DFT results

Calculations on H interstitial in 10:1:1 (In:Ga:Zn) amorphous In-Ga-Zn oxide (177-atom supercell, sample 1) with HSE06 + transition-state theory with r2SCAN prefactors (remark: a learned potential made the glass; the activation energy is too high, to judge by measurements) yield an Arrhenius E_a of defect diffusivity D, charge +1, 100–400 °C of 1.71 eV and a base-10 logarithm of the diffusivity prefactor D_0 in cm²/s in the +1 charge state, 100–400 °C of -0.5.

With HSE06 + transition-state theory with r2SCAN prefactors, we obtain for an O vacancy in amorphous In-Ga oxide (In:Ga = 1:5) (180-atom sample no. 4) (remark: a learned potential made the glass; not checked against measurements; corrected for the glass's own relaxation) an Arrhenius E_a of defect diffusivity D, charge +2, 100–400 °C of 1.19 eV and a base-10 logarithm of the diffusivity prefactor D_0 in cm²/s in the +2 charge state, 100–400 °C of -0.9.

With HISS + transition-state theory with r2SCAN prefactors, we obtain for interstitial H in a-InGaZnO4 at a reduced density of 5.24 g/cm³ (168-atom supercell, sample 3) (remark: a learned potential made the glass; the activation energy is too high, to judge by measurements) an Arrhenius E_a of defect diffusivity D, charge +1, 100–400 °C of 1.30 eV and a base-10 logarithm of the diffusivity prefactor D_0 in cm²/s in the +1 charge state, 100–400 °C of -2.1.

Calculations on H interstitial in 2:2:1 (In:Ga:Zn) amorphous In-Ga-Zn oxide (168-atom supercell, sample 7) with DD-PBE0 + transition-state theory with r2SCAN prefactors (remark: a learned potential made the glass; the activation energy is too high, to judge by measurements) yield an Arrhenius E_a of defect diffusivity D, charge +1, 100–400 °C of 1.21 eV and a base-10 logarithm of the diffusivity prefactor D_0 in cm²/s in the +1 charge state, 100–400 °C of -1.4.

With r2SCAN + transition-state theory, we obtain for an O vacancy in amorphous Ga-Zn oxide (Ga:Zn = 1:2) (156-atom sample no. 1) (remark: a learned potential made the glass; not checked against measurements) an Arrhenius E_a of defect diffusivity D, charge +2, 100–400 °C of 1.30 eV and a base-10 logarithm of the diffusivity prefactor D_0 in cm²/s in the +2 charge state, 100–400 °C of -2.1.

Calculations on oxygen vacancy in amorphous In–Ga–O (In:Ga = 1:2) (180-atom supercell, sample 8) with r2SCAN + transition-state theory (remark: a learned potential made the glass; not checked against measurements; corrected for the glass's own relaxation; a lower path may be missing) yield an Arrhenius E_a of defect diffusivity D, charge +2, 100–400 °C of 2.00 eV and a base-10 logarithm of the diffusivity prefactor D_0 in cm²/s in the +2 charge state, 100–400 °C of 0.2.

With HSE06 (relaxed in HSE06) + transition-state theory with r2SCAN prefactors, we obtain for interstitial H in amorphous In-Ga-Zn oxide (In:Ga:Zn = 2:1:1) (171-atom sample no. 5) (remark: a learned potential made the glass; the activation energy is too high, to judge by measurements) an Arrhenius E_a of defect diffusivity D, charge +1, 100–400 °C of 1.57 eV and a base-10 logarithm of the diffusivity prefactor D_0 in cm²/s in the +1 charge state, 100–400 °C of -1.2.

Calculations on interstitial H in amorphous In-Ga-Zn oxide (In:Ga:Zn = 1:4:1) (174-atom sample no. 1) with DD-PBE0 + transition-state theory with r2SCAN prefactors (remark: a learned potential made the glass; the activation energy is too high, to judge by measurements) yield an Arrhenius E_a of defect diffusivity D, charge +1, 100–400 °C of 1.21 eV and a base-10 logarithm of the diffusivity prefactor D_0 in cm²/s in the +1 charge state, 100–400 °C of -1.4.